Computed values

Within r²SCAN+rVV10, the copper (111) surface with a quarter of its top-layer atoms replaced by iridium (remark: the added element's arrangement is assumed) is found to have an ε<sub>d</sub> − E<sub>F</sub> of surface-layer Cu of -2.46 eV and an ε<sub>d</sub> − E<sub>F</sub> of surface-layer Ir of -1.74 eV.